DFT results

crystal	space group	method	remark	ΔE_mix vs. Amm2 Ga3AlP4 and Amm2 In3AlP4 [meV per atom]
InGa2AlP4	#6	PW91	doubtful: it includes the strain energy of another functional's geometry	16.92